Simulation summary

compound & symmetry & system & method & remark & defect formation energy [eV] \\
\hline
hexagonal La5Pb3S & P63/mcm & neutral vacancy on the S sublattice (VS), 36 atoms per supercell, pure elements as reference & r²SCAN & - & 4.95 \\
Cd3Zn3S4Te2 & Cm & neutral Zn vacancy (site 1 of 3), 36-atom cell, from the pure elements & GGA-PBEsol & - & 1.71 \\
trigonal CsRhSe2 & P-3m1 & neutral native Rh interstitial (Rh_i), 36 atoms per supercell, pure elements as reference & GGA-PBEsol & doubtful & 2.45 \\
tetragonal MgPd2Cu & P4/mmm & neutral Cu-on-Pd antisite (CuPd), 32 atoms per supercell, pure elements as reference & BEEF-vdW & doubtful: it includes the strain energy of another functional's geometry & 0.71 \\
trigonal Sc2HfN3 & P-3m1 & neutral vacancy on the Hf sublattice (VHf), 24 atoms per supercell, pure elements as reference & GGA-PBEsol & - & 5.87 \\
Li3SrNb4O12 & Im-3 & neutral Sr-on-Li antisite, 40-atom cell, from the pure elements & HSE06 & doubtful: it includes the strain energy of another functional's geometry & -0.43 \\
tetragonal CrNi14Ga & P4/mmm & neutral Ga-on-Ni antisite (GaNi) (site 2 of 5), 32 atoms per supercell, pure elements as reference & r²SCAN+rVV10 & - & -1.23 \\
Mg2OS & Pmmn & neutral Mg interstitial, 32-atom cell, from the pure elements & PET-OMat-S+D3(BJ) (machine-learned potential) & - & 5.09 \\
tetragonal Ru4Rh5 & I4/mmm & neutral O interstitial defect (O_i), 27-atom cell, Rh-rich growth conditions & mBEEF & doubtful: it includes the strain energy of another functional's geometry & 1.49 \\
Mo3ReS4Se4 & Pmm2 & neutral Se vacancy (next to 3 Mo), 24-atom cell, from the pure elements & r²SCAN+D3(BJ) & - & 3.07 \\
cubic Rb2NaRuF6 & Fm-3m & neutral vacancy on the F sublattice (VF), 30 atoms per supercell, pure elements as reference & SevenNet-0 (machine-learned potential) & - & 4.17 \\
orthorhombic HfNbN2 & Pbcm & neutral vacancy on the N sublattice (VN) (next to 4 Hf and 2 Nb), 32 atoms per supercell, pure elements as reference & N12 & doubtful: it includes the strain energy of another functional's geometry & 2.91 \\